Simulation summary

Calculations on HfZr₄C₄N (I4/mmm) with DFT-r2SCAN yield a lattice constant a of 3.304 Å, a lattice parameter c of 23.42 Å, a volumetric mass density of 7.867 g/cm³, an average nearest-neighbor distance ⟨dNN⟩ of 2.306 Å and a closest atom–atom distance of 2.267 Å. Calculations on the (101) facet of intermetallic PdNi₄ (I4/mmm) (thickness t = 10.1 Å) with DFT-PBEsol yield a surface energy γ of 2.38 J/m2. Calculations on MoCo2 (Cmcm) with DFT-PBEsol yield a lowest Γ-point phonon frequency excluding acoustic modes (imaginary reported as negative) of 127.1 cm^-1. Calculations on zirconium hafnium selenide (ZrHf₂Se₆) (P-31m) with r2SCAN+D3(BJ) yield a cell volume per atom of 25.2 Å³ per atom. With DFT-HSE06, we obtain for Li₄S₃OH₄ (Pm) a mean nearest-neighbor distance dNN(O) of 0.968 Å and a mean nearest-neighbor distance dNN(S) of 1.337 Å. With DFT (LDA), we obtain for intermetallic Pd₂InAl (P4/mmm) (remark: doubtful: it includes the strain energy of another functional's geometry) a ΔHf of -0.73 eV/atom. With SG4, we obtain for a neutral carbon monovacancy (V_C) in Ti₂CF₂ (P-3m1) (supercell size: 35 atoms) a N(E) within ~0.4 eV of EF of 0.448 states/eV per atom. Calculations on rhenium substituting for silicon (Re_Si) (site 1 of 2) in SiO₂ (C2/c) (site fraction 1/18) with MS0 (remark: doubtful: it includes the strain energy of another functional's geometry) yield a substitution energy of 8.42 eV. Calculations on lead substituting for scandium (Pb_Sc) in AlB2-type ScB₂ (P6/mmm) (12.5% Pb doping) with DFT-r2SCAN yield a lattice constant a of 3.137 Å, a lattice parameter c of 3.651 Å, an average distance from the dopant site to its 12 nearest neighbors of 2.677 Å and a ΔV/V (per-atom volumes) of 3.186 %. Calculations on intermetallic YZr₃Al₈ (P3m1) with DFT-HSE06 yield a N(E) within ~0.4 eV of EF of 0.314 states/eV per atom. Calculations on the (11-20) surface of KCrO2 (P63/mmc) (7.6 Å film) with DFT-PBEsol (remark: not the ground state) yield a surface energy γ of 1.05 J/m2. Calculations on As substituting for Se (next to 3 Ta) in TaMoS3Se (P3m1) (1 in 6) with r2SCAN+D3(BJ) yield a lattice constant a of 3.274 Å, a lattice parameter c of 24.93 Å, an average distance from the dopant site to its 3 nearest neighbors of 2.612 Å and a ΔV/V (per-atom volumes) of -0.203 %.